First-principles data

DFT (r2SCAN) run on Fe4Pt5Cu (P4/mmm) finished: Fe-projected spin moment magnitude from a calculation with spin-orbit coupling = 3.30 μ_B, total spin mag. moment incl. SO coupling = 14.44 μB per formula unit
r²SCAN+rVV10 run on C16H10BrNO3 (P-1) finished: principal EFG component Vzz at the N site = -6.78 ×10²¹ V/m², nitrogen electric field gradient (EFG) asymmetry parameter = 0.36, magnitude of the N quadrupole coupling constant = 3.35 MHz, highest pure quadrupole resonance frequency of nitrogen = 2.81 MHz, principal EFG component Vzz at the Br site = 71.4 ×10²¹ V/m², bromine electric field gradient (EFG) asymmetry parameter = 0.08
r²SCAN+rVV10 run on alpha-Bi2O2(SeO3) (Aem2) finished: principal EFG component Vzz at the Se site = -34.5 ×10²¹ V/m², selenium electric field gradient (EFG) asymmetry parameter = 0.07
DFT (r2SCAN) run on La4Ni2Pd5 (P2/m) finished: bulk modulus B0 = 87 GPa
DFT (r2SCAN) run on La2In2Ge (Cmcm) finished: atomic volume = 28.7 Å³ per atom
DFT (r2SCAN) run on La2MgZr (P4/mmm) finished: ratio of absorption cross-section to particle volume for a small sphere suspended in water at wavelengths of 400 to 700 nm = 16 μm²/μm³, ratio of absorption cross-section to particle volume for a small sphere suspended in water at wavelengths of 700 to 1350 nm = 3.6 μm²/μm³
DFT (r2SCAN) run on K2PdHgH6 (Fm-3m) finished: electron DOS mass mde = 4.7 m_0, conduction band effective density of states Nc at 300 K = 2.6e+20 cm⁻³, energy of the next conduction band above the lowest one = 0.00 eV, mh = 0.16 m_0, valence band DOS mass = 0.49 m_0, hole effective density of states (Nv) at 300 K = 8.7e+18 cm⁻³
hybrid DFT (HSE06) run on TlMnZrS3 (Cmcm) finished: calculated band-gap energy = 0.00 eV